DFT results

transition-state theory on rev-vdW-DF2//r²SCAN+rVV10 run on Si(001) 2×1 surface, H-terminated away from the reaction site, with one Ga atom in the nearest top-layer site of the same kind not bonded to the reaction site, reaction SiH2Cl2(g) → SiH2Cl* + Cl* (dissociative adsorption) at the two atoms of one dimer (bare Si and bare Si), Ga not H-terminated, 2.36 nm² slab cell (remark: r2SCAN+rVV10 missed its lab check on barriers) finished: lg(k/s⁻¹), adsorbed state → TS, at 800 °C = 11.3, lg(k/s⁻¹), adsorbed state → TS, at 1000 °C = 11.4
r²SCAN-D4//ωB97X-D3(BJ) run on product complex of the gas-phase abstraction MoH2Cp2 + Cl → MoHCp2 + HCl, 2S+1 = 2 (remark: not checked against measurements) finished: ΔH_298 with respect to the isolated reactants = -184.5 kJ mol⁻¹
r²SCAN + a Boltzmann size-effect model run on C54 TiSi₂, (010) surface on top, current in-plane and orthogonal to [100], single-crystal, purely diffuse surfaces, axes labelled a shortest, c longest (remark: not checked against measurements; its bulk resistivity comes from a calculation that missed its lab check) finished: 295 K resistivity of a 5 nm-thick film = 18.8 μΩ cm, 295 K resistivity of a 10 nm-thick film = 15.5 μΩ cm, 295 K resistivity of a 20 nm-thick film = 13.6 μΩ cm
HSE06 run on an O vacancy near the interface of amorphous Al2O3 on amorphous InGa3Zn2O8, 2.8 Å into the amorphous InGa3Zn2O8 from interface 2, at a site bonded to 3 Ga + 1 Zn (remark: one site in one model; a metastable level; the glass itself may hold the carrier; this method missed its lab check; includes rebonding) finished: optical (vertical) transition level ε_opt(0→+1) with respect to the valence band maximum of amorphous InGa₃Zn₂O₈ = 0.65 eV, relaxation energy after the vertical transition from charge 0 to +1 = 1.76 eV, mass-weighted displacement ΔQ between charge states +1 and 0 = 14.0 amu^½ Å